Computed values

r2SCAN, of the electrons alone, at long wavelengths run on orthorhombic RbNaSnF6 (Pbcn) finished: linear birefringence = 0.006, refraction index = 1.412
r2SCAN, of the electrons alone run on monoclinic Hg3(SCN)2 (C2/m) finished: linear birefringence = 1.235, refraction index = 2.494
r2SCAN, of the electrons alone, at long wavelengths run on hexagonal SrZrN2 (P63/mmc) finished: linear birefringence = 0.050, refraction index = 2.953
HSE06, of the electrons alone, at long wavelengths run on monoclinic PO2 (Cc) finished: linear birefringence = 0.113, refraction index = 1.573
r2SCAN, of the electrons alone run on RbSb3Se5 (Pnma) finished: linear birefringence = 0.795, refraction index = 3.440
r2SCAN, of the electrons alone, at long wavelengths run on monoclinic strontium metaphosphate (SrP2O6) (P21/c) finished: linear birefringence = 0.036, refraction index = 1.576 [experiment: SrP2O6 (amorphous): refractive index = 1.5614 (at 546 nm, metaphosphate glass)]
r2SCAN, of the electrons alone run on Li4SeBr2 (R3m) finished: linear birefringence = 0.025, refraction index = 1.780
HSE06, of the electrons alone, at long wavelengths run on orthorhombic LiBiNb2O7 (Aem2) finished: linear birefringence = 0.259, refraction index = 2.056
r2SCAN, of the electrons alone, at long wavelengths run on MgCdSi2As4 (P2221) finished: linear birefringence = 0.014, refraction index = 3.150
r2SCAN, of the electrons alone, at long wavelengths run on rhombohedral Au3AsSe3 (R3c) finished: linear birefringence = 0.122, refraction index = 3.321
r2SCAN, of the electrons alone, at long wavelengths run on Li2BeF4 (Ama2) finished: linear birefringence = 0.011, refraction index = 1.286 [experiment: Li2BeF4 (rhombohedral, R-3): size of the birefringence = 0.006, refractive index = 1.3]
r2SCAN, of the electrons alone run on tetragonal Ba2SeCl2 (P-4m2) finished: linear birefringence = 0.043, refraction index = 1.913
r2SCAN, of the electrons alone, at long wavelengths run on orthorhombic ZnGaON (Pmn21) finished: linear birefringence = 0.054, refraction index = 2.193
r2SCAN, of the electrons alone, at long wavelengths run on β-Mg2P2O7 (C2/m) finished: linear birefringence = 0.033, refraction index = 1.625 [experiment: Mg2P2O7 (monoclinic, P21/c): refractive index = 1.604 (at 589 nm)]
HSE06, of the electrons alone, at long wavelengths run on monoclinic Hg2WTe2O8 (C2/c) finished: linear birefringence = 0.231, refraction index = 1.733
r2SCAN, of the electrons alone run on tetragonal lithium boronitride (Li3BN2) (I4/mmm) finished: linear birefringence = 0.307, refraction index = 1.933